Computed values

KNaMnSi4O10 (space group P-1) | r2SCAN+U | maximum on-site magnetic moment 4.16 μB | saturation magnetic polarisation Js 0.00 T | energy by which FM order is favored over the best competing order -1 meV per magnetic atom
Co9H (space group P-3m1) | DFT (r2SCAN) | cell volume per atom 9.8 Å3/atom
KLaTi2O6 (space group R3) | DFT (r2SCAN) | cell volume per atom 12.0 Å3/atom
NiIr₂ (space group P4/mmm, #123) | DFT (r2SCAN) | density ρ 18.73 g/cm³ | E_coh per atom 6.29 eV/atom | D(EF) 1.00 per eV per atom
TlCuS (space group Pnma) | DFT (r2SCAN) | formation enthalpy -0.36 eV/atom; vs observed: TlCuS (phase not stated): formation enthalpy = -82.1 kJ/mol (298 K, EMF)
LuRuCdH₆ (space group F-43m, #216) | linear response in PBEsol | electron-phonon mass enhancement parameter λ 2.66
CsYMgTe₂S (space group Cmcm, #63) | hybrid DFT (HSE06) | theoretical direct gap Eg^dir 2.59 eV
Bi₂TeCl (space group R-3m, #166) | r2SCAN+rVV10 | net magnetization 0.00 μB per atom
Ba₂PBr (space group R-3m, #166), gap: G0W0, wavelength: 450, thickness: 500 | r2SCAN+rVV10 | theoretical Kane parameter Ep for the transition across the lowest direct bandgap 0.40 eV
RbNaO (space group P4/nmm, #129) | AFQMC on cohesion (against r2SCAN) | cohesive energy correction ΔE_coh from AFQMC 0.02 eV/atom
Hf2NbWN2 (space group P4mm) | DFT (r2SCAN) | formation enthalpy -1.22 eV/atom
Pb4SBr6 (space group Imm2) | r2SCAN+rVV10 | theoretical band gap Eg 2.54 eV
Li₃CoNiGa₃ (space group R3m, #160) | DFT (r2SCAN) | cell volume per atom 12.4 Å3/atom
Zr4NiIr (space group I422) | DFT (r2SCAN) | density ρ 8.86 g/cm³ | decomposition energy ΔEd (compound minus competing phases) 17 meV/atom | E_coh per atom 6.27 eV/atom | D(EF) 1.20 per eV per atom
Cs₂PbTeO₆ (space group Fm-3m, #225) | r2SCAN+rVV10 | theoretical band gap Eg 0.00 eV
SrLuCuTe₃ (space group Cmcm, #63) | DFT-PBE | formation enthalpy -1.15 eV/atom
ZrNiB2 (space group Pnma) | DFT (r2SCAN) | cell volume per atom 10.4 Å3/atom
CsAuHg (space group Pnma, #62) | DFT (r2SCAN) | density ρ 8.95 g/cm³ | decomposition energy ΔEd (compound minus competing phases) -7 meV/atom | E_coh per atom 1.84 eV/atom | D(EF) 0.22 per eV per atom
Pd2Ga (space group I4/mmm), compare: structure | RPBE against the same structure | ΔE (RPBE) relative to the lower-lying structure in the trial report 70 meV/atom
FeSnF₅ (space group I4, #79) | r2SCAN+U | formation enthalpy -2.46 eV/atom
Cu₇TlSn (space group P4/nmm, #129) | DFT (r2SCAN) | cell volume per atom 15.6 Å3/atom
FeRhF₆ (space group Fm-3m, #225) | DFT (r2SCAN) | formation enthalpy -2.15 eV/atom
PaAsTe (space group P4/nmm) | DFT (r2SCAN) | net magnetization 0.00 μB per atom
TmNi3BeB (space group P6/mmm) | DFT-PBE | shear modulus G 82 GPa | E 209 GPa